Calculated properties

formula	symmetry	theory	result	experiment
hexagonal Sb2Te	P-3m1	r²SCAN	density ρ 6.22 g/cm³; energy relative to the most stable decomposition products 5 meV atom⁻¹; cohesive energy per atom 2.52 eV/atom; Fermi-level density of states 0.05 per eV per atom	-
CaPb2As2	R-3m	r2SCAN+rVV10	density ρ 7.06 g/cm³; energy relative to the most stable decomposition products -83 meV atom⁻¹; cohesive energy per atom 3.56 eV/atom; Fermi-level density of states 0.02 per eV per atom	-
copper(I) iodide (CuI)	P-3m1	r2SCAN+D4	density ρ 5.96 g/cm³; energy relative to the most stable decomposition products 18 meV atom⁻¹	CuI (F-43m): density 5.62 g/cm³ (288 to 298 K)
Ca2Tl9N	P-3m1	r2SCAN+rVV10	density ρ 10.02 g/cm³; energy relative to the most stable decomposition products 22 meV atom⁻¹; cohesive energy per atom 2.80 eV/atom; Fermi-level density of states 0.41 per eV per atom	-